First-principles data

| crystal | symmetry | case | method | remark | result |
|---|---|---|---|---|---|
| yttrium monoaluminate (YAlO3) | #12 | - | MACE-MPA-0+D3(BJ) (machine-learned potential) | - | lowest optical phonon at the zone centre (negative if imaginary) -228.4 cm⁻¹ |
| RuFeS4 | P2/m | +0.5% biaxial strain in the (010) plane | PBEsol | - | lowest optical phonon at the zone centre (negative if imaginary) 181.3 cm⁻¹ |
| PbTi2HfO6 | #123 | - | MACE-MPA-0 (machine-learned potential) | - | lowest optical phonon at the zone centre (negative if imaginary) -170.6 cm⁻¹ |
| Rb2CdHfSe4 | P-6m2 | - | PET-OMat-S (machine-learned potential) | - | lowest optical phonon at the zone centre (negative if imaginary) 21.80 cm⁻¹ |
| hexagonal diamond elemental silicon | #194 | under biaxial strain of +4.5% in the (0001) plane, other dimensions fixed | PBEsol | - | lowest optical phonon at the zone centre (negative if imaginary) 99.61 cm⁻¹ |
| Tl2CdSe2O6 | R-3m | - | MACE-MPA-0 (machine-learned potential) | - | lowest optical phonon at the zone centre (negative if imaginary) -49.44 cm⁻¹ |
| Ga4Al4N7As | Pm | - | PET-OMat-S (machine-learned potential) | - | lowest optical phonon at the zone centre (negative if imaginary) 86.46 cm⁻¹ |
| 1T-titanium(IV) telluride | #164 | - | vdW-DF2 | - | lowest optical phonon at the zone centre (negative if imaginary) 91.15 cm⁻¹ |
| Ni2GeNb | Pmmn | - | PBEsol | - | lowest optical phonon at the zone centre (negative if imaginary) 78.76 cm⁻¹ |
| SnPbO2 | #99 | (001) biaxial strain, ε = -3% | r2SCAN+rVV10 | - | lowest optical phonon at the zone centre (negative if imaginary) 105.4 cm⁻¹ |
| CSi7 | #146 | - | PBE | - | lowest optical phonon at the zone centre (negative if imaginary) 151.3 cm⁻¹ |
| hcp copper | - | (0001) biaxial strain, ε = -1% | EAM (force field) | - | lowest optical phonon at the zone centre (negative if imaginary) 109.3 cm⁻¹ |
| Pt2Si3 | #194 | (0001) biaxial strain, ε = +0.8% | PET-MAD-S 1.6 (machine-learned potential) | - | lowest optical phonon at the zone centre (negative if imaginary) 19.26 cm⁻¹ |
| Na2PtO2 | #71 | (001) biaxial strain, ε = +1.2% | PBE | - | lowest optical phonon at the zone centre (negative if imaginary) 122.0 cm⁻¹ |
| L21 VMn2Al | - | - | MACE-MPA-0 (machine-learned potential) | - | lowest optical phonon at the zone centre (negative if imaginary) 211.4 cm⁻¹ |
| tin(IV) oxide (SnO2) | #136 | at the lattice parameters of RuO2 | RPBE | - | lowest optical phonon at the zone centre (negative if imaginary) -190.2 cm⁻¹ |
| HgMg2Se3 | P-3m1 | - | PET-OMat-S (machine-learned potential) | - | lowest optical phonon at the zone centre (negative if imaginary) -53.19 cm⁻¹ |
| AlCu | #123 | -1.5% uniaxial strain parallel to [110] | PBEsol | - | lowest optical phonon at the zone centre (negative if imaginary) 220.1 cm⁻¹ |
| Sn2PbSi | #160 | - | SevenNet-0 (machine-learned potential) | doubtful: it relaxed to a cell whose proportions differ from the given one's by over 8% | lowest optical phonon at the zone centre (negative if imaginary) 31.59 cm⁻¹ |
| CaGa2 | #194 | (0001) biaxial strain, ε = +2% | PBEsol | - | lowest optical phonon at the zone centre (negative if imaginary) 106.3 cm⁻¹ |
| K3Ta2NbO9 | #123 | - | PBEsol | - | lowest optical phonon at the zone centre (negative if imaginary) -167.3 cm⁻¹; mean electronic relative permittivity 5.855 |
| MnHg2Ga2 | #69 | - | MACE-MPA-0 (machine-learned potential) | not the ground state | lowest optical phonon at the zone centre (negative if imaginary) 34.57 cm⁻¹ |
| zinc monoselenide (ZnSe) | #129 | under biaxial strain of +3% in the (001) plane, other dimensions fixed | PBEsol+D3(BJ)-ATM | - | lowest optical phonon at the zone centre (negative if imaginary) 73.44 cm⁻¹ |
| EuGe2-type barium silicide | - | (0001) biaxial strain, ε = -1.5% | PBE | - | lowest optical phonon at the zone centre (negative if imaginary) 136.7 cm⁻¹ |